Formula & Symmetry & Case & Method & Remark & Result \\
\hline
amorphous mixed oxide of indium, gallium and zinc in the atomic proportions 2:1:3 & - & O atom (bonded to 1 In, 1 Ga and 2 Zn; 3.53 Å from the defect) at an O vacancy (charge +2; the missing O was bonded to 2 Ga and 1 Zn; nearest metals Ga at 1.4 Å, Zn at 2.2 Å, Ga at 2.5 Å, Zn at 2.7 Å and Zn at 2.8 Å) & r2SCAN & not checked against measurements; a learned potential made the glass; includes a lasting rearrangement of the glass; without the cell's charged background, about 0.2 eV higher per unit of positive charge; with the core hole its sign may differ & initial-state O 1s binding-energy shift (relative to its element's mean in the defect-free film) 0.30 eV; initial-state O 1s binding-energy shift (relative to the same atom without the defect) 0.39 eV \\
interstitial oxygen in amorphous indium gallium zinc oxide (In:Ga:Zn = 3:2:1) & - & average over sites & DD-PBE0 + transition-state theory with r2SCAN prefactors & a learned potential made the glass; not checked against measurements; it may sooner change its charge at some sites; a lower hop is often missed & log10 of the lowest-barrier hop's rate per second (charge -2, the spare oxide ion moves on, at 100 °C) 2.1; log10 of the lowest-barrier hop's rate per second (charge -2, the spare oxide ion moves on, at 250 °C) 5.1; log10 of the lowest-barrier hop's rate per second (charge -2, the spare oxide ion moves on, at 400 °C) 6.8 \\
amorphous ternary oxide containing indium and zinc in a mole ratio of 1 to 3 & - & Zn atom (bonded to 4 O; 2.64 Å from the defect) at an O vacancy holding one H (charge -1; as H on metal; the missing O was bonded to 2 In and 1 Zn; nearest metals Zn at 1.9 Å, In at 2.1 Å, In at 2.2 Å, Zn at 2.6 Å and Zn at 2.9 Å) & r2SCAN & such values missed their lab check; a learned potential made the glass; it may ionize in a larger cell; metals trap two of the electrons, and in HSE06 such forms are almost never as stable as charge +1 & quadrupole coupling C_Q of ⁶⁷Zn 18.2 MHz; field-gradient asymmetry η 0.81 \\
the aqueous conversion of [Bi(C2H8N2)2(H2O)4]³⁺ (distorted dodecahedral, singlet, ligand bound by 4 amine N) to [Bi(C2H8N2)(C2H9N2)(OH)(H2O)2]³⁺ (pentagonal pyramidal, singlet, ligand bound by 3 amine N, protonated at amine N) & - & balanced by liquid water; ligand, in any protonation state: ethylenediamine & ωB97M-V/SMD//B3LYP-D4 with no outer waters & not checked against measurements & standard Gibbs energy change at 25 °C -6.8 kJ/mol \\
amorphous ternary oxide containing indium and gallium in a mole ratio of 2 to 1 & - & O atom (bonded to 3 In and 1 Ga; 3.82 Å from the defect) at interstitial H (charge +1; as a hydroxyl; nearest metals In at 2.5 Å, In at 2.7 Å, In at 2.7 Å, In at 2.8 Å and In at 2.9 Å) & r2SCAN & such values missed their lab check; a learned potential made the glass & quadrupole coupling C_Q of ¹⁷O -3.42 MHz; field-gradient asymmetry η 0.71 \\
Ir interstitial in a-La2Hf2O7 & - & q = +1, ensemble mean over amorphous models, lowest-energy site in each & r2SCAN & this method missed its lab check; a learned potential made the glass & distance from Ir to its nearest atom 2.04 Å \\
reaction Ir(hfac)(CO)2(g) + 5/2 O2(g) → Ir(s) + 5/2 CF2O(g) + 2 CO2(g) + 5/2 CO(g) + HF(g) & - & hfac: hexafluoroacetylacetonate & RPBE//rev-vdW-DF2 & this method missed its lab check, putting depositions too far uphill & electronic reaction energy -9.07 eV; reaction free energy with each gas at 1 bar (200 °C) -12.64 eV; reaction free energy with each gas at 1 bar (300 °C) -13.34 eV; reaction free energy with each gas at 1 bar (400 °C) -14.03 eV \\
2D SnGeSeTe sheet with the SnS prototype structure, Ge and Te on the upper face and Sn and Se on the lower face & - & polar distortion turned 90° onto the zigzag axis, polar-phase cell & r2SCAN+rVV10 & not checked against measurements & energy relative to the polar form 85.46 meV per 4-atom cell \\
aqueous-phase reaction of HF with SiH(SiH3)2-SiH3 (Si cluster model) that breaks the Si-Si bond & - & 1 further explicit water, etchant at 1 mol/L, associative path & r2SCAN-D4/SMD//B3LYP-D4 & this method missed its lab check; the change with temperature is unreliable & log10 of the Eyring rate per bond in s⁻¹ (80 °C, 1 mol/L of etchant) -12.0 \\
Al(CH3)3 on dmap-precovered Al/Ni-terminated NiAl(110) (2.4 dmap/nm²) & - & 1.64 nm² cell, dmap: 1-dimethylamino-2-propoxide & r2SCAN+rVV10//rev-vdW-DF2 & the same calculation in rev-vdW-DF2 missed its lab check on clean surfaces; the layer has a lower arrangement that the search missed; the clean surface's cell may differ in width; it binds differently on the clean surface & change in adsorption energy from the clean surface (positive if weaker) 0.65 eV \\
amorphous In-Ga-Zn oxide (In:Ga:Zn = 1:3:2) & - & O atom (of a hydroxyl; neighbours In at 2.09 Å (which has 5 O), In at 2.16 Å (6 O); H at 0.986 Å; 0.99 Å from the defect) at interstitial H (charge +1; as a hydroxyl; nearest metals Ga at 2.4 Å, In at 2.5 Å, In at 2.5 Å, Zn at 2.7 Å and Ga at 2.9 Å) & r2SCAN & not checked against measurements; a learned potential made the glass; without the cell's charged background, about 0.2 eV higher per unit of positive charge; with the core hole its sign may differ & initial-state O 1s binding-energy shift (relative to its element's mean in the defect-free film) 0.74 eV; initial-state O 1s binding-energy shift (relative to the same atom without the defect) 1.08 eV \\
hexagonal Ti3SiC2 & #194 & point defect Mn_{i} & optB86b-vdW on r2SCAN geometries & - & magnetic moment of Mn 0 μB \\
gaseous i-C3F7 & - & name: heptafluoroisopropyl radical & binary-encounter-Bethe (BEB) theory on G0W0 levels//ωB97X-D3(BJ) & not checked against measurements & total electron-impact ionization cross section at 12 eV 0.0321 Å²; total electron-impact ionization cross section at 15 eV 0.150 Å²; total electron-impact ionization cross section at 20 eV 1.22 Å²; total electron-impact ionization cross section at 30 eV 4.77 Å²; total electron-impact ionization cross section at 50 eV 9.16 Å²; total electron-impact ionization cross section at 70 eV 11.2 Å² \\
Si2H6* dissociation into SiH3SiH2* and H* on the Si-terminated (112) surface of tetragonal MoSi2 with 4.8 preadsorbed Cl atoms per nm² & - & 1.24 nm² of surface per periodic cell & rev-vdW-DF2 & not checked against measurements; the surface itself rearranges; the layer rearranges into a higher form than its reference, and a lower one may exist & reaction energy (each species adsorbed separately) -0.37 eV \\
the reactant complex of the gas-phase ligand exchange AlH(CH3)2 + BBr3 → AlH(CH3)Br + BBr2CH3 & - & singlet & ωB97X-D3(BJ) & - & Al-C distance (bond that the reaction breaks) 1.93 Å; Al-C Mayer bond order (bond that the reaction breaks) 1.18; B-Br distance (bond that the reaction breaks) 2.14 Å; B-Br Mayer bond order (bond that the reaction breaks) 0.72; Al-Br distance (bond that the reaction forms) 2.40 Å; Al-Br Mayer bond order (bond that the reaction forms) 0.68 \\
monoclinic InGaZnO4 & #10 & N_{O}-N_{O} complex, Ga and Zn ordered in rows, charge +1, spin 1/2, on the O site with 2 Ga and 2 Zn at a mean 1.99 Å and the O site with 2 Ga and 2 Zn at a mean 1.99 Å, about C2h symmetry, nucleus: Ga with 5 O at 1.88 to 2.16 Å, 3.55 Å from the atom with the most spin, mean of 4 alike & PBEsol on HSE06 geometries & the isotropic part lacks core polarization & isotropic ⁶⁹Ga hyperfine coupling a -3.53 MHz; axial ⁶⁹Ga hyperfine coupling b (A∥ = a + 2b) 0.32 MHz \\
Ni interstitial in a-GeS2 & - & q = -1, ensemble mean over amorphous models, lowest-energy site in each & r2SCAN & this method missed its lab check; a learned potential made the glass; the guest binds to a flaw of the glass in some cells & distance from Ni to its nearest atom 2.17 Å \\
SiO2(101) (α-cristobalite, 4.9 single silanols/nm²) & - & band of the bend of CH bonded to two C and Zr (mixed with the C-C stretch of CH bonded to two C and Zr; the 4th highest in wavenumber of 6 such; 2 modes per cell) at the reacting site after the step O-SiMe3* + ZrCp(NMe2)3 → O-Zr(C5H5)(NMe2)2* + SiMe3(NMe2) (earlier: SiMe3(NMe2) binds at O-H and loses NMe2 as HNMe2), cell covering 1.6 square nanometres & rev-vdW-DF2 & such values missed their lab check in r2SCAN+rVV10; the product may have lower forms & harmonic wavenumber (intensity-weighted mean) 1019 cm-1 \\
Ta & Im-3m & Zr on Ta's site at the 1/2⟨111⟩ screw dislocation, Burgers vector 1/2⟨111⟩, line along ⟨111⟩, one defect per 8.5 Å of line & PBEsol & - & distance from Zr to its nearest atom (in the bulk) 2.88 Å; Löwdin charge of Zr (in the bulk) -0.04 e \\
an O vacancy near the interface of GeO2 on Ge(111) & - & 4.7 Å into the amorphous GeO2 from interface 1, at a site bonded to 2 Ge & HSE06 & one site in one model; shallow levels aren't counted & stable charge across the gap of Ge 0.00 e \\
SnO2(110) (rutile), originally bare, carrying 4.7 adsorbed H per nm² & - & removal of one surface atom as H2O(g), simulation cell with a 1.29 nm² cross-section parallel to the surface & RPBE//r2SCAN+rVV10 & not checked against measurements; a rebuilt layer, which a real surface needn't reach; an upper bound; electrons probably enter the slab's conduction band, so it's sensitive to the cell and method; sensitive to the slab's thickness & removal energy (at the easiest site found, with any ligands taken from the surface) 0.69 eV \\
single Zn adatom at an A step (with a square microfacet) of Ag(111) & - & - & transition-state theory on r2SCAN+rVV10 & this method missed its lab check on barriers; only a scale, as the barrier is under 3 kT & rate per path of hopping on the terrace (25 °C) 1e+11 s⁻¹; rate per path of hopping on the terrace (100 °C) 1.8e+11 s⁻¹; rate per path of hopping on the terrace (250 °C) 3.3e+11 s⁻¹; rate per path of hopping on the terrace (400 °C) 4.7e+11 s⁻¹ \\
4H-SiC & - & C_{i}-C_{Si} complex, lowest formation energy configuration for each q & DD-r2SCAN & not checked against measurements & lowest principal value of the elastic dipole (positive if it expands the crystal) (charge +1, Fermi level at the valence band top) -9.6 eV; middle principal value of the elastic dipole (positive if it expands the crystal) (charge +1, Fermi level at the valence band top) -8.3 eV; highest principal value of the elastic dipole (positive if it expands the crystal) (charge +1, Fermi level at the valence band top) 20.8 eV \\
amorphous ternary oxide containing gallium and zinc in a mole ratio of 1 to 2 & - & O atom (bonded to 1 Ga and 3 Zn; 3.29 Å from the defect) at interstitial H (charge +1; as a hydroxyl; nearest metals Zn at 2.3 Å, Zn at 2.4 Å, Ga at 2.5 Å, Zn at 2.5 Å and Zn at 2.5 Å) & LAK on r2SCAN geometries & such values missed their lab check; a learned potential made the glass & quadrupole coupling C_Q of ¹⁷O -2.55 MHz \\
GaF3(01-12) at its fivefold site & - & reaction Ga(NH2)* + 2 F* → Ga vacancy + GaF2(NH2)(g) at a top Ga atom (originally bonded to 5 F), 2.01 nm² cell & RPBE//r2SCAN+rVV10 & not checked against measurements & desorption energy of the etch product 2.83 eV \\
gaseous SiMe2(NiPr2) & - & name: (diisopropylamido)dimethylsilicon & G0W0@ωB97X-D3(BJ)//ωB97X-D3(BJ) & not checked against measurements & binding energy of occupied level 7 (counted from the highest, with levels of like energy grouped) 11.8 eV; binding energy of occupied level 8 (counted from the highest, with levels of like energy grouped) 12.1 eV; binding energy of occupied level 9 (counted from the highest, with levels of like energy grouped) 12.6 eV; binding energy of occupied level 10 (counted from the highest, with levels of like energy grouped) 12.8 eV; binding energy of occupied level 11 (counted from the highest, with levels of like energy grouped) 13.5 eV; binding energy of occupied level 12 (counted from the highest, with levels of like energy grouped) 13.8 eV \\
the reaction (CH3)2NNH2* → N(CH3)2* + NH2* on Ru(0001) precovered with 2.9 CH2CHCH2 per nm² & - & 1.02 nm² cell & harmonic transition-state theory on RPBE//rev-vdW-DF2 & any barrier to entering the layer is left out; may be too fast, as any rise to the separated fragments isn't counted & log10 of the reaction probability per collision from the gas (300 °C, if the layer doesn't block it) -15.0 \\
o-HfO2 & #29 & La_{Hf}-F_{O} complex, charge -1, spin 1/2, on the O site with 3 Hf at a mean 2.10 Å, about C1 symmetry, nucleus: O with 4 Hf at 2.12 to 2.22 Å, 2.12 Å from the atom with the most spin & DD-PBE0 on HSE06 geometries & this charge is never the stable one; the electron may be partly the host's own & isotropic ¹⁷O hyperfine coupling a -10.4 MHz; axial ¹⁷O hyperfine coupling b (A∥ = a + 2b) -7.39 MHz; quadrupole coupling eQVzz/h of ¹⁷O 0.86 MHz; net spin on the atom (in its Voronoi cell) 0.096 electrons \\
third intermediate in the aqueous cleavage of the Si-N bond of Si(NH2)2(OH)-NH2 (a cluster model of silicon nitride) by HF with H3PO4 & - & 3 further explicit waters, etchant at 1 mol/L, its parts already together, associative path; at this point: adduct & ωB97M-V/SMD//B3LYP-D4 & - & Si-N Wiberg bond order (bond to the leaving group) 0.48; intrinsic atomic orbital charge on the central Si 1.85 e; intrinsic atomic orbital charge on the leaving N -0.77 e; Si-F Wiberg bond order (new bond) 0.58 \\
polar Pca2₁ phase of Hf0.25Zr0.75O2 with 12.5 cat.% Al and compensating vacancies on 3.12% of O sites & - & fully relaxed, one Zr21Hf7Al4O62 special quasirandom structure (SQS), single-domain, x_1 along the long axis and x_3 along P, with P referenced to fluorite & r2SCAN+rVV10 & not checked against measurements; a more distorted form of the stress-free polar phase is lower; functionals disagree widely & piezoelectric constant d33 -9.2 pm/V; piezoelectric constant d33,f of a clamped film (along c) -11.02 pm/V \\
wurtzite GaN & #186 & v_{N}-Sc_{Ga} complex, charge +2, spin 1/2, about Cs symmetry, nucleus: Ga with 3 N at 1.88 to 1.89 Å, 3.35 Å from the atom with the most spin & HSE06 & the isotropic part lacks core polarization & isotropic ⁶⁹Ga hyperfine coupling a -40.3 MHz; axial ⁶⁹Ga hyperfine coupling b (A∥ = a + 2b) 18.7 MHz \\
hydroxylated bixbyite In2O3(111), with 3.4 bridging OH per nm² & - & Mo atom (in F5Mo; bonded to 5 F, and to O of the surface) of reacted MoF6 (split into F5MoO (with O from the slab, on In) and F (on In)), coverage 0.56 per nm² & PBEsol ΔSCF on r2SCAN+rVV10 geometries & not checked against measurements; other products may be lower; less sure, as electrons probably drifted into a level that the hole pulls down; less sure for a transition metal in a compound & core-level Mo 3d5/2 binding-energy shift (relative to Mo bonded to 6 F in gaseous MoF6) -5.52 eV \\